Calculations on the phenacite-type Ge3N4(0001) surface (7.7 Å film) with DFT (PBE) (remark: doubtful: it includes the strain energy of another functional's geometry) yield a surface formation energy of 1.91 J/m².